Task: estimate the GGA-PBEsol result for the (001) surface of monoclinic ZrO2 (P21/c) (10.4 Å film).
Answer: mean distance to the nearest neighbour 2.019 Å, distance between the film's outermost nuclei 9.968 Å and shortest distance between two atoms 1.966 Å

Task: estimate the GGA-PBEsol result for the (100) surface of TiIrO4 (Cmmm) (12.8 Å film).
Answer: mean distance to the nearest neighbour 1.915 Å, distance between the film's outermost nuclei 12.07 Å and shortest distance between two atoms 1.848 Å

Task: estimate the GGA-PBEsol result for the corundum-type Ti₂O₃(0001) surface (#167) (9.3 Å thick film).
Answer: mean distance to the nearest neighbour 1.930 Å, distance between the film's outermost nuclei 7.925 Å and shortest distance between two atoms 1.823 Å

Q: What does GGA-PBE give for the Ru₃Ga(0001) surface (#194) (4.4 Å thick film)?
A: The mean distance to the nearest neighbour is 2.588 Å, the distance between the film's outermost nuclei is 2.487 Å and the shortest distance between two atoms is 2.539 Å.

Q: What does GGA-PBEsol give for the ordered Hf₀.₅Zr₀.₅O₂(110) surface (#88) (7.1 Å thick film)?
A: The mean distance to the nearest neighbour is 2.006 Å, the distance between the film's outermost nuclei is 5.656 Å and the shortest distance between two atoms is 1.984 Å.

Task: estimate the PBE+D3(BJ) result for a 2D form of NbSe₂ (#194) (layer count 5).
Answer: mean distance to the nearest neighbour 2.594 Å, height between the outermost atoms 27.88 Å and mean spacing of the layers 6.124 Å

Task: estimate the GGA-PBEsol result for the RuO₂(110) surface (#141) (4.0 Å thick film).
Answer: mean distance to the nearest neighbour 1.893 Å, distance between the film's outermost nuclei 2.655 Å and shortest distance between two atoms 1.882 Å

Q: What does GGA-PBEsol give for the TaSi₃C₄(112̄0) surface (#156) (7.9 Å thick film)?
A: The mean distance to the nearest neighbour is 1.863 Å, the distance between the film's outermost nuclei is 6.642 Å and the shortest distance between two atoms is 1.770 Å.

Task: estimate the GGA-PBE result for the NiCu₃(110) surface (#47) (4.2 Å thick film).
Answer: mean distance to the nearest neighbour 2.471 Å, distance between the film's outermost nuclei 2.107 Å and shortest distance between two atoms 2.372 Å

Q: What does GGA-PBEsol give for the FeB-type TiSi(001) surface (#62) (12.4 Å thick film)?
A: The mean distance to the nearest neighbour is 2.451 Å, the distance between the film's outermost nuclei is 11.59 Å and the shortest distance between two atoms is 2.370 Å.

Q: What does GGA-PBEsol give for a (311) film of Rh (about 11 Å thick, with Pt for the outermost Rh)?
A: The mean distance to the nearest neighbour is 2.642 Å, the height between the outermost atoms is 10.12 Å and the distance from a replaced site to the nearest atom of the rest of the film is 2.643 Å.

Task: estimate the DFT-LDA result for the alpha-cristobalite SiO₂(110) surface (10.5 Å thick film).
Answer: mean distance to the nearest neighbour 1.604 Å, distance between the film's outermost nuclei 10.34 Å and shortest distance between two atoms 1.467 Å

Task: estimate the GGA-PBEsol result for the Li₉Al₄(001) surface (#12) (10.3 Å thick film).
Answer: mean distance to the nearest neighbour 2.698 Å, distance between the film's outermost nuclei 10.09 Å and shortest distance between two atoms 2.652 Å

Q: What does GGA-PBEsol give for the PtPdGeSi(100) surface (#31) (7.2 Å thick film)?
A: The mean distance to the nearest neighbour is 2.399 Å, the distance between the film's outermost nuclei is 5.511 Å and the shortest distance between two atoms is 2.329 Å.

Task: estimate the GGA-PBE result for the chalcopyrite LiInTe₂(110) surface (6.9 Å thick film).
Answer: mean distance to the nearest neighbour 2.742 Å, distance between the film's outermost nuclei 5.098 Å and shortest distance between two atoms 2.676 Å

Task: estimate the GGA-PBE result for the (010) surface of PtPd5Si3 (Amm2) (11.2 Å film).
Answer: mean distance to the nearest neighbour 2.427 Å, distance between the film's outermost nuclei 9.698 Å and shortest distance between two atoms 2.358 Å